| compound | symmetry | method | r2SCAN phonon-mode CTE compensation ratio −α_neg/α_pos at 300 K [%] |
|---|---|---|---|
| RbOH | Cmc21, orthorhombic | r2SCAN+rVV10 | 0.0 |